First-principles data

1. MgAl2O4 spinel [Fd-3m], Sb on Mg's site: r²SCAN with HSE06 band edges (remark: an unsure finite-size correction; the host's gap may be too narrow) (3+/2+) level relative to the valence band maximum 2.23 eV, (3+/2+) level's depth below the conduction band minimum 4.95 eV
2. BiSbTe3 [P2/m], interstitial Si, an ordered alloy: HSE06 (remark: an unsure finite-size correction; a lower state may be missing; spin-orbit coupling matters here, and is left out; a less sure level; this method missed its lab check) (4+/2+) level relative to the valence band maximum 0.47 eV, (4+/2+) level's depth below the conduction band minimum 0.17 eV